First-principles data

r2SCAN gives orthorhombic AlSb3V12 [Pmmm] a ΔE_f of -0.25 eV/atom.